Calculated properties

Within r²SCAN+U, LuCr4Cm3O12 (No. 6) is found to have a nearest-neighbour bond length d(Cr–O) of 1.97 Å, a nearest-neighbour bond length d(Lu–O) of 2.20 Å and a shortest Cm–O bond length of 2.30 Å. Within r²SCAN, CaSeF6 (No. 148) is found to have a nearest-neighbour bond length d(Se–F) of 1.94 Å and a nearest-neighbour bond length d(Ca–F) of 2.26 Å. P4O6Se (No. 14) was studied in r²SCAN+rVV10, where its nearest-neighbour bond length d(P–O) equals 1.60 Å and its nearest-neighbour bond length d(P–Se) equals 2.05 Å. Within r²SCAN, Ca2CuPdN2 (No. 47) is found to have a nearest-neighbour bond length d(Cu–N) of 1.83 Å, a nearest-neighbour bond length d(Pd–N) of 1.91 Å and a nearest-neighbour bond length d(Ca–N) of 2.52 Å. Na4Y3MnS8 (R-3m) was studied in r²SCAN, where its nearest-neighbour bond length d(Mn–S) equals 2.58 Å, its nearest-neighbour bond length d(Y–S) equals 2.72 Å and its nearest-neighbour bond length d(Na–S) equals 2.86 Å. Within r²SCAN+U, MgFe4(PO4)4 (No. 1) is found to have a nearest-neighbour bond length d(P–O) of 1.51 Å, a nearest-neighbour bond length d(Fe–O) of 1.86 Å and a nearest-neighbour bond length d(Mg–O) of 1.96 Å. La2YSnC (P4/mmm) was studied in r²SCAN, where its nearest-neighbour bond length d(Y–C) equals 2.47 Å, its nearest-neighbour bond length d(La–C) equals 2.61 Å and its nearest-neighbour bond length d(La–Sn) equals 3.59 Å. Pm2TeS2 (No. 164) was studied in r²SCAN+rVV10, where its nearest-neighbour bond length d(Pm–S) equals 2.76 Å and its nearest-neighbour bond length d(Pm–Te) equals 3.35 Å. Within r²SCAN, SrY4S5 (No. 12) is found to have a nearest-neighbour bond length d(Y–S) of 2.72 Å and a nearest-neighbour bond length d(Sr–S) of 2.87 Å. Within r²SCAN, Pt2GaSn (No. 11) is found to have a nearest-neighbour bond length d(Pt–Ga) of 2.57 Å and a nearest-neighbour bond length d(Pt–Sn) of 2.75 Å. Within r²SCAN, La2IrGe (No. 11) is found to have a nearest-neighbour bond length d(Ir–Ge) of 2.74 Å and a nearest-neighbour bond length d(La–Ir) of 2.97 Å. Ni3AuC (No. 221) was studied in r²SCAN, where its nearest-neighbour bond length d(Ni–C) equals 1.91 Å and its nearest-neighbour bond length d(Ni–Au) equals 2.69 Å. RbV3Sb5 (No. 191) was studied in r²SCAN+rVV10, where its nearest-neighbour bond length d(V–Sb) equals 2.73 Å, its shortest V–V distance equals 2.73 Å and its nearest-neighbour bond length d(Rb–Sb) equals 3.91 Å. Cs2RbVBr6 (No. 225) was studied in r²SCAN+U+rVV10, where its nearest-neighbour bond length d(V–Br) equals 2.54 Å, its nearest-neighbour bond length d(Rb–Br) equals 3.16 Å and its nearest-neighbour bond length d(Cs–Br) equals 4.04 Å. CaAl (No. 63) was studied in r²SCAN, where its shortest Al–Al distance equals 2.70 Å and its nearest-neighbour bond length d(Ca–Al) equals 3.22 Å. Within r²SCAN, La5Sc4Ge4 (I4/m) is found to have a nearest-neighbour bond length d(Sc–Ge) of 2.85 Å and a nearest-neighbour bond length d(La–Ge) of 3.24 Å. Within r²SCAN, SrYMg4 (No. 216) is found to have a shortest Mg–Mg distance of 3.08 Å, a nearest-neighbour bond length d(Y–Mg) of 3.64 Å and a nearest-neighbour bond length d(Sr–Mg) of 3.65 Å. Within r²SCAN, NaEuRhH6 (No. 216) is found to have a nearest-neighbour bond length d(Rh–H) of 1.66 Å, a nearest-neighbour bond length d(Eu–H) of 2.60 Å and a nearest-neighbour bond length d(Na–H) of 2.60 Å. SmPd2Al3 (No. 191) was studied in r²SCAN, where its nearest-neighbour bond length d(Pd–Al) equals 2.62 Å and its nearest-neighbour bond length d(Sm–Pd) equals 3.12 Å. Mo3CrRh6 (No. 11) was studied in r²SCAN, where its nearest-neighbour bond length d(Cr–Rh) equals 2.65 Å, its nearest-neighbour bond length d(Mo–Rh) equals 2.67 Å and its shortest Rh–Rh distance equals 2.67 Å. Within r²SCAN, Rb2CaCuF6 (No. 123) is found to have a nearest-neighbour bond length d(Cu–F) of 1.95 Å, a nearest-neighbour bond length d(Ca–F) of 2.22 Å and a nearest-neighbour bond length d(Rb–F) of 2.95 Å. ZrIrZn2 (Pmmn) was studied in r²SCAN, where its nearest-neighbour bond length d(Ir–Zn) equals 2.63 Å and its nearest-neighbour bond length d(Zr–Ir) equals 2.73 Å. Ba6NiZn (No. 163) was studied in r²SCAN, where its nearest-neighbour bond length d(Ba–Ni) equals 3.11 Å and its nearest-neighbour bond length d(Ba–Zn) equals 3.38 Å. Within r²SCAN, Hf10FeSb5 (No. 97) is found to have a nearest-neighbour bond length d(Fe–Sb) of 2.78 Å, a shortest Hf–Hf distance of 2.78 Å, a nearest-neighbour bond length d(Hf–Fe) of 2.84 Å and a nearest-neighbour bond length d(Hf–Sb) of 2.90 Å.